Calculated properties

* monoclinic Ga1 In1 Te3 in #9: r²SCAN+rVV10 heat of formation -0.4 eV per atom
* orthorhombic As1 In4 P3 in #38: r²SCAN+rVV10 heat of formation -0.3 eV per atom
* orthorhombic As4 Cd2 Ge1 in #62: DFT-r2SCAN heat of formation -0.1 eV per atom
* monoclinic Se4 Ti1 Zr1 in #10: r²SCAN+D4 heat of formation -1.4 eV per atom